Computed values

According to DFT (r2SCAN), CoIn2S4 in I-4, no. 82 (remark: doubtful: it includes the strain energy of another functional's geometry) has an enthalpy of formation of -0.67 eV per atom.
According to PET-OMat-S (machine-learned potential), Nb8CuNi3Ga12 in R-3m, no. 166 has an enthalpy of formation of -0.36 eV per atom.
At the PET-OMat-S (machine-learned potential) level, Mn2FeGaN in P4/mmm, no. 123 (remark: doubtful: it relaxed to a cell whose proportions differ from the given one's by over 8%) shows an enthalpy of formation of -0.29 eV per atom.
At the DFT (r2SCAN) level, PdNi2AuIn6 in Pm, no. 6 shows an enthalpy of formation of -0.28 eV per atom.
According to r²SCAN+rVV10, Mn2GeCl6 in C2/m, no. 12 has an enthalpy of formation of -1.41 eV per atom.
According to rev-vdW-DF2, Zr2TiS6 in P-31m, no. 162 has an enthalpy of formation of -1.61 eV per atom.
According to DFT (r2SCAN), ZnTiF6 in P-31c, no. 163 has an enthalpy of formation of -3.28 eV per atom.
At the mBEEF level, Sr3Pb5O8 in Cm, no. 8 (remark: doubtful: it includes the strain energy of another functional's geometry) shows an enthalpy of formation of -1.83 eV per atom.
At the rev-vdW-DF2 level, BiSb5Se6Te3 in P3m1, no. 156 shows an enthalpy of formation of -0.21 eV per atom.
According to RPA@r²SCAN, YNiMn in Pmma (remark: doubtful: it includes the strain energy of another functional's geometry) has an enthalpy of formation of -0.04 eV per atom.
According to OFR2, Mg2ZnTe3 in Immm, no. 71 (remark: doubtful: it includes the strain energy of another functional's geometry) has an enthalpy of formation of -0.63 eV per atom.
At the DFT (r2SCAN) level, Ga5Sb2AsS3 in Pmm2 shows an enthalpy of formation of -0.48 eV per atom.
At the DFT (PBEsol) level, YAuZn4 in F-43m, no. 216 shows an enthalpy of formation of -0.26 eV per atom.
According to rev-vdW-DF2, TaW3Se6Te2 in P-6m2, no. 187 has an enthalpy of formation of -0.45 eV per atom.
At the DFT (LDA) level, K2BiRuO6 in Fm-3m, no. 225 (remark: doubtful: it includes the strain energy of another functional's geometry) shows an enthalpy of formation of -1.49 eV per atom.
At the DFT (PBEsol) level, ZnPbTe2 in P4/mmm, no. 123 shows an enthalpy of formation of -0.14 eV per atom.
At the DFT (r2SCAN) level, NbCu in P4/nmm, no. 129 shows an enthalpy of formation of 0.16 eV per atom.
At the SCAN level, CuPtCo2O4 in P2/m, no. 10 (remark: doubtful: it includes the strain energy of another functional's geometry) shows an enthalpy of formation of -1.22 eV per atom.
According to PET-OMat-S (machine-learned potential), Co2Ti3Al3 in P4/mmm has an enthalpy of formation of -0.45 eV per atom.
At the PET-MAD-S 1.6+D3(BJ) (machine-learned potential) level, BaLuLiTe3 in P21/m, no. 11 shows an enthalpy of formation of -1.70 eV per atom.
According to MACE-MPA-0 (machine-learned potential), HoBi2O4I in P4/mmm, no. 123 has an enthalpy of formation of -2.11 eV per atom.
According to LAK, HfWSi2C4 in P3m1, no. 156 (P3m1 atomic arrangement with 30% mixed pairs) (remark: doubtful: it includes the strain energy of another functional's geometry) has an enthalpy of formation of 0.10 eV per atom.
According to PBEsol+D3(BJ), RbZn4P3 in R-3m, no. 166 has an enthalpy of formation of -0.21 eV per atom.
At the PBEsol+SOC level, PbSnCdSe3 in I4mm, no. 107 (remark: doubtful: it includes the strain energy of another functional's geometry) shows an enthalpy of formation of -0.42 eV per atom.
At the hybrid DFT (HSE06) level, KNa2P in R3m shows an enthalpy of formation of -0.30 eV per atom.
At the hybrid DFT (HSE06) level, ScNi2TaO6 in R3, no. 146 shows an enthalpy of formation of -2.58 eV per atom.
At the DFT (r2SCAN) level, TaV3Ge8 in Immm shows an enthalpy of formation of -0.09 eV per atom.
At the hybrid DFT (HSE06) level, Zr6CAs in R-3 shows an enthalpy of formation of -0.47 eV per atom.
According to MACE-MPA-0 (machine-learned potential), SrCoNiP2 in F222, no. 22 (F222 configuration) has an enthalpy of formation of -0.81 eV per atom.
According to hybrid DFT (HSE06), Ti3Rh6SnGe2 in Immm, no. 71 has an enthalpy of formation of -1.01 eV per atom.
At the hybrid DFT (HSE06) level, Sr3Mo2Se7 in I4/mmm, no. 139 (remark: doubtful: it includes the strain energy of another functional's geometry) shows an enthalpy of formation of -1.08 eV per atom.
At the DFT (r2SCAN) level, Sr2YScCu4Zn4 in C2/m shows an enthalpy of formation of -0.24 eV per atom.